| formula | space group | case | theory | surface energy [J/m2] |
|---|---|---|---|---|
| WNiSi(111) surface | Pnma, No. 62 | non-spin-polarized | r²SCAN | 2.57 |
| Mg2CdZnS4(120) surface | Pmn21, No. 31 | - | r²SCAN | 0.54 |